First-principles data

Crystal & Symmetry & Theory & Result \\
\hline
Au2 Mg3 Zn9 & Immm & DFT-r2SCAN & maximum ρλ over the transport axes 15.1 ×10⁻¹⁶ Ω m² \\
AgBi3Se5 & C2/m & r2SCAN+rVV10 & Ag 4d orbital occupancy per atom 9.8; mean energy of the filled silver 4d states measured from the valence band edge -3.55 eV; Bi 6s orbital occupancy per atom 2.0; mean energy of the filled bismuth 6s states measured from the valence band edge -10.76 eV; Bi 6p orbital occupancy per atom 2.3; Se 4p orbital occupancy per atom 4.6 \\